Calculated properties

compound  space group  case  experiment  functional  remark  result
monoclinic Gd₃ScO₆  P2₁/c  -  -  r²SCAN  the magnetic order is undecided  site magnetic moment (max.) 6.85 Bohr magnetons; magnetization 0.60 T; energy gain of the FM state over the most stable alternative spin configuration -2 meV per magnetic atom
tetragonal Dy₂Ni₂Sn  P4/mbm  -  -  r²SCAN  -  bulk modulus B 95 GPa
monoclinic Cd₂GaAlSb₂Te₂  Pm  -  -  r2SCAN+rVV10  -  bulk modulus B 48 GPa
monoclinic Ag₃Au₃In  Cm  -  -  r2SCAN, from the Fermi surface  -  average plasma frequency 7.44 eV
hexagonal CaZrO₂  P6₃/mmc  (10-10) surface plane  -  r²SCAN  -  surface energy 1.32 J/m2
rhombohedral HgAsP  R3m  -  -  HSE06  -  calculated direct band gap 1.57 eV
monoclinic CsZn₂AlTe₄  P2/c  -  -  HSEsol  -  ε(0) 7.9
orthorhombic CdAsP  I2₁2₁2₁  temperature: 300  -  derived from AMSET without the carriers' screening of phonons (r2SCAN's bands fitted to HSE06's, with spin-orbit coupling), and from the phonons' Boltzmann equation (r2SCAN)  -  maximum p-type thermoelectric figure of merit at 600 K (κL scaled from 300 K) 0.53
orthorhombic calcium indium sulfide  Cccm  (0 1 1) surface plane  -  r²SCAN  -  ionization energy 6.52 eV
Mg4CrS5  Cc  -  -  r²SCAN  -  shear modulus of elasticity 56 GPa; E 136 GPa
tetragonal Sc₂Pd₄SnGe  P4/mmm  -  -  PBEsol  -  shear modulus of elasticity 33 GPa; E 92 GPa
orthorhombic barium carbodiimide  Pnma  -  BaCN2 (phase not stated): formation enthalpy = -63.6 kcal/mol (298 K)  r2SCAN+rVV10  -  formation energy per atom -0.97 eV/atom
Na2WO4  Fd-3m  -  -  r2SCAN+rVV10  -  shear modulus of elasticity 36 GPa; E 91 GPa
orthorhombic TaSi  Cmcm  -  -  r²SCAN  -  crystallographic density Dx 11.48 g cm⁻³; decomposition energy ΔEd (compound minus competing phases) 139 meV per atom; E_coh 6.75 eV/atom; DOS at EF 0.47 per eV per atom
rock salt germanium(II) sulfide  -  -  -  r2SCAN+D4  -  total magnetic moment per atom 0.00 μB per atom
CsTa6S8  P-6  -  -  r²SCAN  -  r2SCAN logarithmically averaged phonon energy ħω_log 10.2 meV; r2SCAN London penetration depth λL in the clean limit 105 nm; clean-limit coherence length (r2SCAN) 589 nm; superconducting gap variation over the Fermi surface (r2SCAN) 93 %; λep⟨(ħω)²⟩ with the r²SCAN functional 99 meV²
orthorhombic Sr₇LaPt₂  Cmmm  -  -  r²SCAN  -  volume 45.0 Å3/atom
monoclinic Li₅AsO₅  C2/m  (0 1 0) surface plane  -  r²SCAN  -  surface energy 0.41 J/m2
rhombohedral carborundum  R-3  -  SiC (phase not stated): electronic permittivity = 6.7 (approximate)  HSE06, on the structure from r2SCAN  -  electronic contribution to the relative permittivity at the HSE06 level 4.92
tetragonal YRu₂Si₂  I4/mmm  (1 0 5) surface plane  -  r2SCAN+rVV10  -  surface energy 2.09 J/m2
FeSb2  Pnnm  -  formation enthalpy = -15.1 kJ/mol, or -0.0522 eV/atom (298 K)  PBEsol  -  formation energy per atom -0.08 eV/atom
orthorhombic Sr₆CoAl₂Ta₃O₁₈  Immm  -  -  the Bethe-Salpeter equation (on r2SCAN's bands)  -  S1 exciton binding energy (BSE) 1.844 eV; singlet–triplet energy gap ΔEST 702.9 meV
tetragonal B₂AsP  P-4m2  temperature: 300  -  r²SCAN  -  lattice contribution to the c-axis thermal conductivity at 300 K from Boltzmann transport theory at the r2SCAN level 344.43 W m-1 K-1
hexagonal zinc thioindate  P-3m1  -  -  r2SCAN+rVV10  -  formation energy per atom -0.76 eV/atom